When the (101̄0) face of Rb₂PuCl₆ [P3̄m1] (12.5 Å film) is calculated with HLE16, the theoretical band gap is 0.4 eV.
When the (100) face of WCo₂Ni [I4̄m2] (3.5 Å film) is calculated with HSE06, the theoretical band gap is 0.0 eV.
We ran HSE06 on CuAlSTe [Ama2] and found that its theoretical band gap is 0.7 eV.
We ran r2SCAN on the (100) face of Rb₂BaSn₂Se₄ [C2/m] (8.1 Å film) and found that its theoretical band gap is 1.8 eV.